{"formula": "ZCTC (CdZn(SCN)4)", "sg": "I-4", "xc": "r²SCAN", "bulk modulus B0 [GPa]": 9}
{"formula": "CaFe3Si4O12", "sg": "C2", "xc": "r2SCAN+U", "E(VB) − E(VB−1) in the spin channel of the valence-band maximum [eV]": 0.36}
{"formula": "La2SiO4(CN2)", "sg": "P-1", "xc": "r²SCAN", "2p-projected electron count per C site in the occupied bands": 1.9, "centre of gravity of the occupied C 2p states with respect to the top of the valence band [eV]": -4.47, "2p-projected electron count per O site in the occupied bands": 4.9, "centre of gravity of the occupied O 2p states with respect to the top of the valence band [eV]": -3.01, "2p-projected electron count per N site in the occupied bands": 3.8, "centre of gravity of the occupied N 2p states with respect to the top of the valence band [eV]": -2.76}
{"formula": "BaCa2", "sg": "C2/m", "xc": "r²SCAN", "free-carrier plasma frequency [eV]": 1.55, "root mean square (RMS) electron velocity on the Fermi surface [×10⁵ m/s]": 2.76, "ρ0 × λ [×10⁻¹⁶ Ω m²]": 63.3, "smallest intraband plasma frequency [eV]": 1.18, "plasma frequency along the direction where it is highest [eV]": 2.09, "resistivity–mean free path product along the best axis [×10⁻¹⁶ Ω m²]": 39.6}
{"formula": "Y6BiP3Se2", "sg": "C2/m", "xc": "r²SCAN", "remark": "metallic, and in good metals electrons carry most of the heat", "Pugh ratio (K/G)": 1.52, "longitudinal speed of sound [km/s]": 5.22, "transverse elastic wave velocity vt [km/s]": 3.09, "Debye sound velocity vD [km/s]": 3.42, "Debye temperature (ΘD) [K]": 350, "κL,min [W/(m·K)]": 0.75}
{"formula": "TmPdGa2", "sg": "Cmcm", "xc": "r²SCAN", "bare conduction-electron plasma energy Ep [eV]": 4.59, "minimum Drude plasma frequency over polarization directions [eV]": 4.48, "ħω of the lowest plasmon [eV]": 14.30, "negative of the ratio of the real to the imaginary part of the permittivity at 633 nm": 0.13, "αs (opaque sample) [%]": 43, "visible light transmission (VLT) through a 10 nm film [%]": 26}
{"formula": "Rb2Mg3GeAs4", "sg": "C222", "xc": "r2SCAN+rVV10", "V/N [Å3/atom]": 26.9}
{"formula": "Ti2Pt2AlSb", "sg": "I-42d", "xc": "r²SCAN", "in-plane electron effective mass m*ab [m₀]": 0.64, "conduction-band effective mass along c [m₀]": 1.2}
{"formula": "Cs4AgBr3", "sg": "Cmmm", "xc": "HSE", "calculated lowest direct bandgap [eV]": 2.73, "calculated band gap with SOC [eV]": 2.60}
{"formula": "MgAgAuGa", "sg": "F-43m", "case": "197Au Mössbauer spectrum", "xc": "r²SCAN", "quadrupolar splitting for Au [mm/s]": 0.00}
{"formula": "Ni12Zn3Ga", "sg": "P4/mmm", "xc": "r²SCAN", "4p-projected electron count per Ga site in the occupied bands": 2.6, "gallium 4p band centre (filled states only, Fermi level at zero) [eV]": -4.35}
{"formula": "KHgP3O9", "sg": "P212121", "xc": "r²SCAN", "heat of formation [eV atom⁻¹]": -2.11}
{"formula": "Ba3Pd2As3", "sg": "Cmcm", "xc": "r2SCAN+rVV10", "real permittivity ε′ at 633 nm": 7.4, "imaginary permittivity ε″ at 633 nm": 11}
{"formula": "Pt5Ag6", "sg": "C2/m", "xc": "r²SCAN", "real permittivity ε′ at 633 nm": -8.6, "imaginary permittivity ε″ at 633 nm": 19}
{"formula": "Mg2AgAu3", "sg": "C2/m", "xc": "r²SCAN", "absorption cross section per unit volume of a small sphere in water from 400 to 700 nm [μm²/μm³]": 19, "absorption cross section per unit volume of a small sphere in water from 700 to 1350 nm [μm²/μm³]": 2.8}
{"formula": "CsGdBeTe3", "sg": "Cmcm", "xc": "r2SCAN+rVV10", "density of states effective mass for electrons [m₀]": 0.86, "effective DOS Nc (T = 300 K) [cm^-3]": 2e+19, "energy offset of the next same-spin conduction band [eV]": 0.12, "hole eff. mass [m₀]": 0.52, "density of states effective mass of holes [m₀]": 0.98, "valence-band effective DOS at room temperature [cm^-3]": 2.4e+19}